DFT results

Formula, Case, Theory, Remark, Result
clean Nb(110), "ordered monolayer of the amine C12H27N (R-NH2 → RNH2*, R = dodecyl)", r²SCAN+rVV10 on rev-vdW-DF2 geometries, "not checked against measurements; a small difference, which magnifies errors", energy change per molecule added on taking the packing density from 3.72 to 4.34 per nm² (negative if energy is released) -1.3 eV; energy change per molecule added on taking the packing density from 4.34 to 5.21 per nm² (negative if energy is released) -1.7 eV
bare RuO2(110), "ordered monolayer of the carboxylic acid C19H38O2 (R-COOH → RCOO* + H*, R = octadecyl, H* on a surface anion)", rev-vdW-DF2, "not checked against measurements; r2SCAN+rVV10's magnetism here may be an artefact; a small difference, which magnifies errors; at one density or more, not every molecule is bonded to the surface; at one density or more, protons moved, so the layer isn't quite the equation's product; at one density or more, without spin, though the layer may be magnetic", energy change per molecule added on taking the packing density from 3.40 to 5.10 per nm² (negative if energy is released) -1.8 eV
pristine (001) facet of monoclinic-phase ZrO2, "ordered monolayer of the carboxylic acid C5H10O2 (R-COOH → RCOO* + H*, R = butyl, H* on a surface anion)", optB88-vdW on rev-vdW-DF2 geometries, "not checked against measurements; the surface may rebuild to a lower form; a small difference, which magnifies errors; at one density or more, includes a rearrangement of the surface", energy change per molecule added on taking the packing density from 2.48 to 3.73 per nm² (negative if energy is released) -2.3 eV
bare β-Ga2O3(010), "ordered monolayer of the phosphonic acid C6H7O3P (R-PO(OH)2 → RPO3H* + H*, R = phenyl, H* on a surface anion)", optB88-vdW on rev-vdW-DF2 geometries, "not checked against measurements; the uncoated surface has a lower, rebuilt form; a small difference, which magnifies errors; at one density or more, protons moved, so the layer isn't quite the equation's product; at one density or more, includes a rearrangement of the surface", energy change per molecule added on taking the packing density from 1.46 to 2.91 per nm² (negative if energy is released) -3.9 eV; energy change per molecule added on taking the packing density from 2.91 to 4.37 per nm² (negative if energy is released) -2.5 eV
clean Rh(111), "ordered monolayer of the phosphonic acid C12H11O3P (R-PO(OH)2 → RPO3H* + ½ H2, R = biphenyl-4-yl)", r²SCAN+rVV10 on rev-vdW-DF2 geometries, "not checked against measurements; a small difference, which magnifies errors", energy change per molecule added on taking the packing density from 3.22 to 4.02 per nm² (negative if energy is released) -3.6 eV; energy change per molecule added on taking the packing density from 4.02 to 4.60 per nm² (negative if energy is released) -1.2 eV
clean Pt(111), "ordered monolayer of the phosphonic acid C12H11O3P (R-PO(OH)2 → RPO3H* + ½ H2, R = biphenyl-4-yl)", optB88-vdW on rev-vdW-DF2 geometries, "not checked against measurements; a small difference, which magnifies errors; at one density or more, includes a rearrangement of the surface", energy change per molecule added on taking the packing density from 4.28 to 5.00 per nm² (negative if energy is released) -1.7 eV
clean AlN(10-10), "ordered monolayer of the phosphonic acid C11H26NO3P (R-PO(OH)2 → RPO3H* + H*, R = 11-aminoundecyl, H* on a surface anion)", rev-vdW-DF2, "not checked against measurements; a small difference, which magnifies errors; at one density or more, protons moved, so the layer isn't quite the equation's product; at one density or more, the molecules pull a cation off the surface, and may etch it", energy change per molecule added on taking the packing density from 3.24 to 4.32 per nm² (negative if energy is released) -3.9 eV
unpassivated (0001) face of hexagonal La2O3, "ordered monolayer of the phosphonic acid C18H39O3P (R-PO(OH)2 → RPO3H* + H*, R = octadecyl, H* on a surface anion)", rev-vdW-DF2, "not checked against measurements; a small difference, which magnifies errors; at one density or more, protons moved, so the layer isn't quite the equation's product; at one density or more, includes a rearrangement of the surface", energy change per molecule added on taking the packing density from 2.99 to 3.74 per nm² (negative if energy is released) -4.5 eV; energy change per molecule added on taking the packing density from 3.74 to 4.99 per nm² (negative if energy is released) 0.3 eV
clean Co(0001), "ordered monolayer of the carboxylic acid C13H23F3O2 (R-COOH → RCOO* + ½ H2, R = 12,12,12-trifluorododecyl)", r²SCAN+rVV10 on rev-vdW-DF2 geometries, "not checked against measurements; a small difference, which magnifies errors", energy change per molecule added on taking the packing density from 3.17 to 3.81 per nm² (negative if energy is released) -2.2 eV; energy change per molecule added on taking the packing density from 3.81 to 4.76 per nm² (negative if energy is released) -2.1 eV
clean GaN(10-10), "ordered monolayer of the thiol C12H10S (R-SH → RS* + H*, R = biphenyl-4-yl, H* on a surface anion)", rev-vdW-DF2, "not checked against measurements; a small difference, which magnifies errors", energy change per molecule added on taking the packing density from 2.43 to 3.04 per nm² (negative if energy is released) -3.2 eV; energy change per molecule added on taking the packing density from 3.04 to 4.06 per nm² (negative if energy is released) -3.2 eV
clean Cu(110), "ordered monolayer of the thiol C6H6S (R-SH → RS* + ½ H2, R = phenyl)", optB88-vdW on rev-vdW-DF2 geometries, "not checked against measurements; without the metal adatoms that real thiolates bind; a thicker slab binds a little more weakly; a small difference, which magnifies errors", energy change per molecule added on taking the packing density from 3.72 to 4.46 per nm² (negative if energy is released) -1.3 eV
bare TiN(100), "ordered monolayer of the phosphonic acid C11H25O4P (R-PO(OH)2 → RPO3H* + ½ H2, R = 11-hydroxyundecyl)", rev-vdW-DF2, "not checked against measurements; a small difference, which magnifies errors", energy change per molecule added on taking the packing density from 3.20 to 3.74 per nm² (negative if energy is released) -4.6 eV; energy change per molecule added on taking the packing density from 3.74 to 4.48 per nm² (negative if energy is released) -4.2 eV
"bare CoSi2(111), ending in a Si-Co-Si trilayer", "ordered monolayer of the thiol C4H10S (R-SH → RS* + ½ H2, R = butyl)", r²SCAN+rVV10 on rev-vdW-DF2 geometries, "not checked against measurements; a small difference, which magnifies errors", energy change per molecule added on taking the packing density from 3.28 to 4.10 per nm² (negative if energy is released) -1.2 eV; energy change per molecule added on taking the packing density from 4.10 to 5.47 per nm² (negative if energy is released) -0.3 eV
bare ZnO(10-10) in the wurtzite structure, "ordered monolayer of the carboxylic acid C9H18O2 (R-COOH → RCOO* + H*, R = octyl, H* on a surface anion)", r²SCAN+rVV10 on rev-vdW-DF2 geometries, "not checked against measurements; a small difference, which magnifies errors", energy change per molecule added on taking the packing density from 2.98 to 3.98 per nm² (negative if energy is released) -1.9 eV; energy change per molecule added on taking the packing density from 3.98 to 4.47 per nm² (negative if energy is released) -1.9 eV
clean Al(111), "ordered monolayer of the carboxylic acid C7H6O2 (R-COOH → RCOO* + ½ H2, R = phenyl)", rev-vdW-DF2, "not checked against measurements; a thicker slab binds a little more weakly; a small difference, which magnifies errors", energy change per molecule added on taking the packing density from 3.63 to 4.15 per nm² (negative if energy is released) -2.6 eV; energy change per molecule added on taking the packing density from 4.15 to 4.84 per nm² (negative if energy is released) -2.2 eV